{"compound": "Pb2SeS3", "space_group": "Fmm2", "method": "HSE06 hybrid DFT", "remark": "doubtful: it includes the strain energy of another functional's geometry", "E_mix (ref. PbSe2 and PbS2, both I4/mcm) [meV/atom]": 13.61}
{"compound": "Pb2Se3S", "space_group": "Fmm2", "method": "r2SCAN meta-GGA", "remark": "doubtful: the cell and its end members may not have kept one structure", "E_mix (ref. PbSe2 and PbS2, both I4/mcm) [meV/atom]": 10.33}